Simulation summary

[r2SCAN+rVV10] Rb₂AgCmBr₆ (Fm3̄m): energy above the ground-state hull = 60 meV atom⁻¹, atomization energy per atom = 3.48 eV atom⁻¹, mass density = 4.74 g/cm³, total magnetic moment = 0.00 μB per formula unit, formation enthalpy with spin-orbit coupling = -1.684 eV atom⁻¹
[r²SCAN] V₂PaGaO₈ (Cmmm): critical temperature for antiferromagnetic order = 16 K, MFA critical temperature Tc = 157 K, TCW = -136 K, bandwidth of the spin-wave dispersion = 41 meV, spin-wave velocity along the fastest direction = 17 km/s, lowest magnon velocity = 7.3 km/s
[r²SCAN] IrCaBa₃O₆ (R3̄c): number of electrons in occupied 5p states per Ba atom = 5.8, barium 5p band centre (filled states only, valence band top at zero) = -12.18 eV, number of electrons in occupied 5d states per Ir atom = 6.7, iridium 5d band centre (filled states only, valence band top at zero) = -3.42 eV, number of electrons in occupied 2p states per O atom = 5.1, oxygen 2p band centre (filled states only, valence band top at zero) = -3.17 eV
[r²SCAN] Hf3C2O (C2/m): elastic tensor component C44 = 163 GPa, elastic tensor component C55 = 151 GPa, elastic tensor component C66 = 162 GPa, elastic tensor component C15 = 2.5 GPa, elastic tensor component C25 = 11.0 GPa, elastic tensor component C35 = -11.7 GPa
[r²SCAN] CaUV2O9 (Pmn21): energy above the ground-state hull = 0.0 meV atom⁻¹, atomization energy per atom = 6.25 eV atom⁻¹, mass density = 4.24 g/cm³, formation enthalpy with spin-orbit coupling = -2.991 eV atom⁻¹
[r²SCAN] AlZn₂CuLa (Imm2): modulus of rigidity = 32.4 GPa, modulus of elasticity in tension = 85.7 GPa, Poisson's coefficient ν = 0.32, mass density = 6.28 g/cm³, bulk modulus −V(∂P/∂V) = 81.5 GPa, universal anisotropy index (5G_V/GR + KV/KR − 6) = 1.5
[r²SCAN] MgSi₂ (R3̄m): spectral extent of optical hyperbolicity = 0.28 eV, average interband dielectric loss factor ε″ over the 800–2500 nm band = 2.4
[r²SCAN] ZnHfCa (P4/nmm): average QTAIM atomic volume of Ca = 19.0 Å^3, average QTAIM atomic volume of Hf = 19.2 Å^3, average QTAIM atomic volume of Zn = 33.7 Å^3